Task: estimate the one-shot HSE06 on r²SCAN+rVV10 orbitals and geometries result for a free-standing (112) slab of tetragonal (P42/nmc) HfO₂ with 8 cation layers (indexing cell 3.6 Å × 3.6 Å × 5.2 Å, HCl uptake of 1 per 36 Å² per side) (remark: not checked against measurements; it may have no barrier to the lower form; sensitive to the arrangement of H; only metastable; the k-mesh can miss a band edge).
Answer: average ionization potential of the two surfaces 9.07 eV, mean electron affinity of the two faces 3.10 eV and calculated band gap Eg (counting any surface states) 5.96 eV

Task: estimate the HSE06 on r²SCAN+rVV10 geometries result for a free-standing (101) film of 8 cation layers cut from polar orthorhombic (Pca21) Hf0.5Zr0.5O2 (polar axis c, Hf and Zr in alternate planes, with 1 × (O²⁻ added on the positive face and O²⁻ taken off on the negative face) per 37 Å² cell) (remark: this method missed its lab check; it may have no barrier to the lower form; only metastable; the k-mesh can miss a band edge).
Answer: ionization energy (IE) from the bulk VBM at the face with positive polarization charge 8.31 eV and IE from the bulk valence band edge (P⁻ face) 5.64 eV

Q: What does r²SCAN+rVV10 give for an isolated slab with 8 metal-atom layers built from bulk ferroelectric Pca21 ZrO₂ in the (101) orientation (polar axis ∥ c, double-sided H₂O adsorption at 1 per 37 Å² per face) (remark: the same calculation in HSE06 missed its lab check; it may have no barrier to the lower form; sensitive to the arrangement of H; only metastable; the k-mesh can miss a band edge)?
A: The ionization energy (IE) from the bulk VBM at the face with positive polarization charge is 6.07 eV and the IE from the bulk valence band edge (P⁻ face) is 8.09 eV.